formula & case & theory & remark & result \\
\hline
an O vacancy with added 2 H near the interface of amorphous SiO2 on amorphous InGaZnO4 (model 2) & 1.8 Å into the amorphous SiO2 from interface 2 & TASK & one site in one model; a metastable level in HSE06; the same calculation in HSE06 missed its lab check & thermodynamic transition level ε(+1/0) relative to the valence band maximum of amorphous InGaZnO4 0.60 eV \\
Ga-site Mg with added H close to the a-Al2O3/a-InGaZnO4 interface & 2.3 Å into the amorphous InGaZnO4 from interface 1 & HISS & one site in one model; a metastable level in HSE06; includes a wider rearrangement of the stack; the same calculation in HSE06 missed its lab check & thermodynamic transition level ε(+2/+1) relative to the valence band maximum of amorphous InGaZnO4 2.48 eV; thermodynamic transition level ε(+1/0) relative to the valence band maximum of amorphous InGaZnO4 1.23 eV \\